[an optimally tuned hybrid (PBE-based)] LuZnGaO₄ (space group R3m): tuned fraction of short-range exact exchange = 28.7 %, Wannier spread Ω of the orbital used for tuning = 1.12 Å²
[an optimally tuned hybrid with spin-orbit coupling] BeSnAsP (space group Cc): computed E_gap = 1.38 eV
[Boltzmann equation in r2SCAN+U] CuZnW2O8 (space group P1) (remark: without scattering by spins): κ_lat anisotropy ratio (max/min) at room temperature from BTE calculations using r2SCAN with a Hubbard U correction = 2.37, smallest principal value of the lattice thermal conductivity tensor at room temperature from the Boltzmann transport equation with r²SCAN+U = 2.57 W/mK, average κ_lat (r2SCAN+U, 300 K) = 4.19 W/mK
[r²SCAN] Sr₂CuSi₃ (space group Fmmm): shear modulus of elasticity = 54 GPa, Young's modulus E = 128 GPa